Calculated properties

Q: What does HSE06 give for a complex of a Sr substitutional on Hf and an O monovacancy in Hf1 O2 (Pca21) (charge +1, spin 1/2, on the O site with 3 Hf at a mean 2.10 Å, about C1 symmetry) (remark: this charge is never the stable one; the electron may be partly the host's own)?
A: The spin population summed over all Hf atoms is -0.03 electrons, the spin population summed over all O atoms is 1.02 electrons and the spin population summed over all Sr atoms is 0.01 electrons.